Calculated properties

r²SCAN gives melt-quenched amorphous Ni0.48Zr0.27P0.25 (remark: a learned potential made the glass) a phonon heat capacity C_v(100 K) in the harmonic approximation of 0.222 kJ/(kg K), a phonon heat capacity C_v(150 K) in the harmonic approximation of 0.296 kJ/(kg K), a phonon heat capacity C_v(200 K) in the harmonic approximation of 0.336 kJ/(kg K), a phonon heat capacity C_v(250 K) in the harmonic approximation of 0.360 kJ/(kg K), a phonon heat capacity C_v(300 K) in the harmonic approximation of 0.374 kJ/(kg K) and a phonon heat capacity C_v(400 K) in the harmonic approximation of 0.390 kJ/(kg K).
r2SCAN+rVV10 predicts that glassy silicon aluminum oxynitride (Al/(Si+Al) = 0.34, N/(N+O) = 0.6) (remark: a learned potential made the glass) has a phonon heat capacity C_v(100 K) in the harmonic approximation of 0.191 kJ/(kg K), a phonon heat capacity C_v(150 K) in the harmonic approximation of 0.349 kJ/(kg K), a phonon heat capacity C_v(200 K) in the harmonic approximation of 0.493 kJ/(kg K), a phonon heat capacity C_v(250 K) in the harmonic approximation of 0.618 kJ/(kg K), a phonon heat capacity C_v(300 K) in the harmonic approximation of 0.722 kJ/(kg K) and a phonon heat capacity C_v(400 K) in the harmonic approximation of 0.875 kJ/(kg K).
r²SCAN predicts that amorphous Ti51Hf26Nb18Al5 (remark: a learned potential made the glass; some cells are partly ordered) has a phonon heat capacity C_v(500 K) in the harmonic approximation of 0.275 kJ/(kg K) and a phonon heat capacity C_v(600 K) in the harmonic approximation of 0.277 kJ/(kg K).
r2SCAN+rVV10 predicts that glassy SnGaInOx (Sn:Ga:In = 53:25:22) (remark: a learned potential made the glass) has a phonon heat capacity C_v(100 K) in the harmonic approximation of 0.165 kJ/(kg K), a phonon heat capacity C_v(150 K) in the harmonic approximation of 0.246 kJ/(kg K), a phonon heat capacity C_v(200 K) in the harmonic approximation of 0.308 kJ/(kg K), a phonon heat capacity C_v(250 K) in the harmonic approximation of 0.356 kJ/(kg K), a phonon heat capacity C_v(300 K) in the harmonic approximation of 0.390 kJ/(kg K) and a phonon heat capacity C_v(400 K) in the harmonic approximation of 0.435 kJ/(kg K).
r2SCAN+rVV10 predicts that glassy Hf0.72Al0.28O1.86 (remark: a learned potential made the glass) has a phonon heat capacity C_v(100 K) in the harmonic approximation of 0.122 kJ/(kg K), a phonon heat capacity C_v(150 K) in the harmonic approximation of 0.187 kJ/(kg K), a phonon heat capacity C_v(200 K) in the harmonic approximation of 0.241 kJ/(kg K), a phonon heat capacity C_v(250 K) in the harmonic approximation of 0.283 kJ/(kg K), a phonon heat capacity C_v(300 K) in the harmonic approximation of 0.314 kJ/(kg K) and a phonon heat capacity C_v(400 K) in the harmonic approximation of 0.355 kJ/(kg K).
r2SCAN+rVV10 gives glassy In0.78Ga0.13Hf0.09O1.54 (remark: a learned potential made the glass) a phonon heat capacity C_v(500 K) in the harmonic approximation of 0.414 kJ/(kg K) and a phonon heat capacity C_v(600 K) in the harmonic approximation of 0.426 kJ/(kg K).
r2SCAN+rVV10 predicts that amorphous B73N27 at 2.450 g/cm³ (remark: a learned potential made the glass) has a phonon heat capacity C_v(100 K) in the harmonic approximation of 0.147 kJ/(kg K), a phonon heat capacity C_v(150 K) in the harmonic approximation of 0.344 kJ/(kg K), a phonon heat capacity C_v(200 K) in the harmonic approximation of 0.567 kJ/(kg K), a phonon heat capacity C_v(250 K) in the harmonic approximation of 0.783 kJ/(kg K), a phonon heat capacity C_v(300 K) in the harmonic approximation of 0.978 kJ/(kg K) and a phonon heat capacity C_v(400 K) in the harmonic approximation of 1.29 kJ/(kg K).
r2SCAN+rVV10 gives glassy Te0.79S0.14Sb0.07 (remark: a learned potential made the glass) a phonon heat capacity C_v(500 K) in the harmonic approximation of 0.217 kJ/(kg K) and a phonon heat capacity C_v(600 K) in the harmonic approximation of 0.217 kJ/(kg K).
r²SCAN predicts that melt-quenched amorphous Co0.79P0.11Nb0.1 (remark: a learned potential made the glass) has a phonon heat capacity C_v(100 K) in the harmonic approximation of 0.228 kJ/(kg K), a phonon heat capacity C_v(150 K) in the harmonic approximation of 0.307 kJ/(kg K), a phonon heat capacity C_v(200 K) in the harmonic approximation of 0.348 kJ/(kg K), a phonon heat capacity C_v(250 K) in the harmonic approximation of 0.371 kJ/(kg K), a phonon heat capacity C_v(300 K) in the harmonic approximation of 0.385 kJ/(kg K) and a phonon heat capacity C_v(400 K) in the harmonic approximation of 0.400 kJ/(kg K).
r2SCAN+rVV10 predicts that glassy Zr0.72Ta0.21Lu0.07O2.07 (remark: a learned potential made the glass) has a phonon heat capacity C_v(500 K) in the harmonic approximation of 0.459 kJ/(kg K) and a phonon heat capacity C_v(600 K) in the harmonic approximation of 0.475 kJ/(kg K).
r2SCAN+rVV10 predicts that amorphous La89Al11 oxide (remark: a learned potential made the glass) has a phonon heat capacity C_v(500 K) in the harmonic approximation of 0.386 kJ/(kg K) and a phonon heat capacity C_v(600 K) in the harmonic approximation of 0.394 kJ/(kg K).
r2SCAN+rVV10 predicts that amorphous Si oxynitride with 20% N (remark: a learned potential made the glass) has a phonon heat capacity C_v(500 K) in the harmonic approximation of 0.967 kJ/(kg K) and a phonon heat capacity C_v(600 K) in the harmonic approximation of 1.03 kJ/(kg K).
r2SCAN+rVV10 gives glassy zirconium aluminum hafnium yttrium oxynitride (Al/(Zr+Al+Hf+Y) = 0.31, Hf/(Zr+Al+Hf+Y) = 0.11, Y/(Zr+Al+Hf+Y) = 0.11, N/(N+O) = 0.45) (remark: a learned potential made the glass) a phonon heat capacity C_v(500 K) in the harmonic approximation of 0.525 kJ/(kg K) and a phonon heat capacity C_v(600 K) in the harmonic approximation of 0.545 kJ/(kg K).
r2SCAN+rVV10 gives amorphous Si34Se66 (remark: a learned potential made the glass) a phonon heat capacity C_v(100 K) in the harmonic approximation of 0.224 kJ/(kg K), a phonon heat capacity C_v(150 K) in the harmonic approximation of 0.281 kJ/(kg K), a phonon heat capacity C_v(200 K) in the harmonic approximation of 0.318 kJ/(kg K), a phonon heat capacity C_v(250 K) in the harmonic approximation of 0.342 kJ/(kg K), a phonon heat capacity C_v(300 K) in the harmonic approximation of 0.358 kJ/(kg K) and a phonon heat capacity C_v(400 K) in the harmonic approximation of 0.376 kJ/(kg K).
r2SCAN+rVV10 gives amorphous Si71Mg29 oxynitride with 66% N (remark: a learned potential made the glass) a phonon heat capacity C_v(100 K) in the harmonic approximation of 0.211 kJ/(kg K), a phonon heat capacity C_v(150 K) in the harmonic approximation of 0.376 kJ/(kg K), a phonon heat capacity C_v(200 K) in the harmonic approximation of 0.521 kJ/(kg K), a phonon heat capacity C_v(250 K) in the harmonic approximation of 0.644 kJ/(kg K), a phonon heat capacity C_v(300 K) in the harmonic approximation of 0.746 kJ/(kg K) and a phonon heat capacity C_v(400 K) in the harmonic approximation of 0.894 kJ/(kg K).
r2SCAN+rVV10 predicts that glassy silicon-nitrogen-hydrogen (42 at.% Si, 35 at.% N and 23 at.% H, mass density 2.465 g cm⁻³) (remark: a learned potential made the glass) has a phonon heat capacity C_v(500 K) in the harmonic approximation of 1.07 kJ/(kg K) and a phonon heat capacity C_v(600 K) in the harmonic approximation of 1.15 kJ/(kg K).
r2SCAN+rVV10 predicts that glassy Se0.86As0.14 (remark: a learned potential made the glass) has a phonon heat capacity C_v(100 K) in the harmonic approximation of 0.229 kJ/(kg K), a phonon heat capacity C_v(150 K) in the harmonic approximation of 0.268 kJ/(kg K), a phonon heat capacity C_v(200 K) in the harmonic approximation of 0.287 kJ/(kg K), a phonon heat capacity C_v(250 K) in the harmonic approximation of 0.297 kJ/(kg K), a phonon heat capacity C_v(300 K) in the harmonic approximation of 0.303 kJ/(kg K) and a phonon heat capacity C_v(400 K) in the harmonic approximation of 0.309 kJ/(kg K).
r2SCAN+rVV10 predicts that amorphous Al62Y15Zr13La10 oxide (remark: a learned potential made the glass) has a phonon heat capacity C_v(100 K) in the harmonic approximation of 0.202 kJ/(kg K), a phonon heat capacity C_v(150 K) in the harmonic approximation of 0.320 kJ/(kg K), a phonon heat capacity C_v(200 K) in the harmonic approximation of 0.417 kJ/(kg K), a phonon heat capacity C_v(250 K) in the harmonic approximation of 0.494 kJ/(kg K), a phonon heat capacity C_v(300 K) in the harmonic approximation of 0.553 kJ/(kg K) and a phonon heat capacity C_v(400 K) in the harmonic approximation of 0.633 kJ/(kg K).
r2SCAN+rVV10 gives glassy zirconium aluminum hafnium oxynitride (Al/(Zr+Al+Hf) = 0.31, Hf/(Zr+Al+Hf) = 0.21, N/(N+O) = 0.29) (remark: a learned potential made the glass) a phonon heat capacity C_v(100 K) in the harmonic approximation of 0.152 kJ/(kg K), a phonon heat capacity C_v(150 K) in the harmonic approximation of 0.242 kJ/(kg K), a phonon heat capacity C_v(200 K) in the harmonic approximation of 0.315 kJ/(kg K), a phonon heat capacity C_v(250 K) in the harmonic approximation of 0.371 kJ/(kg K), a phonon heat capacity C_v(300 K) in the harmonic approximation of 0.413 kJ/(kg K) and a phonon heat capacity C_v(400 K) in the harmonic approximation of 0.468 kJ/(kg K).
r2SCAN+rVV10 gives (SiO2)0.974(La2O3)0.026 glass (remark: a learned potential made the glass; the cells have voids) a phonon heat capacity C_v(500 K) in the harmonic approximation of 0.895 kJ/(kg K) and a phonon heat capacity C_v(600 K) in the harmonic approximation of 0.955 kJ/(kg K).
r2SCAN+rVV10 gives glassy Al0.21Si0.1Te0.69O1.9 (remark: a learned potential made the glass) a phonon heat capacity C_v(100 K) in the harmonic approximation of 0.193 kJ/(kg K), a phonon heat capacity C_v(150 K) in the harmonic approximation of 0.274 kJ/(kg K), a phonon heat capacity C_v(200 K) in the harmonic approximation of 0.336 kJ/(kg K), a phonon heat capacity C_v(250 K) in the harmonic approximation of 0.384 kJ/(kg K), a phonon heat capacity C_v(300 K) in the harmonic approximation of 0.420 kJ/(kg K) and a phonon heat capacity C_v(400 K) in the harmonic approximation of 0.470 kJ/(kg K).
r2SCAN+rVV10 predicts that glassy S0.65Ge0.21Te0.14 (remark: a learned potential made the glass) has a phonon heat capacity C_v(100 K) in the harmonic approximation of 0.253 kJ/(kg K), a phonon heat capacity C_v(150 K) in the harmonic approximation of 0.324 kJ/(kg K), a phonon heat capacity C_v(200 K) in the harmonic approximation of 0.368 kJ/(kg K), a phonon heat capacity C_v(250 K) in the harmonic approximation of 0.395 kJ/(kg K), a phonon heat capacity C_v(300 K) in the harmonic approximation of 0.413 kJ/(kg K) and a phonon heat capacity C_v(400 K) in the harmonic approximation of 0.433 kJ/(kg K).
r²SCAN gives melt-quenched amorphous Co0.67B0.28C0.05 (remark: a learned potential made the glass) a phonon heat capacity C_v(100 K) in the harmonic approximation of 0.217 kJ/(kg K), a phonon heat capacity C_v(150 K) in the harmonic approximation of 0.322 kJ/(kg K), a phonon heat capacity C_v(200 K) in the harmonic approximation of 0.393 kJ/(kg K), a phonon heat capacity C_v(250 K) in the harmonic approximation of 0.440 kJ/(kg K), a phonon heat capacity C_v(300 K) in the harmonic approximation of 0.473 kJ/(kg K) and a phonon heat capacity C_v(400 K) in the harmonic approximation of 0.513 kJ/(kg K).
r2SCAN+rVV10 gives glassy Hf0.69Ta0.31O2.16 (remark: a learned potential made the glass) a phonon heat capacity C_v(100 K) in the harmonic approximation of 0.116 kJ/(kg K), a phonon heat capacity C_v(150 K) in the harmonic approximation of 0.172 kJ/(kg K), a phonon heat capacity C_v(200 K) in the harmonic approximation of 0.217 kJ/(kg K), a phonon heat capacity C_v(250 K) in the harmonic approximation of 0.251 kJ/(kg K), a phonon heat capacity C_v(300 K) in the harmonic approximation of 0.276 kJ/(kg K) and a phonon heat capacity C_v(400 K) in the harmonic approximation of 0.308 kJ/(kg K).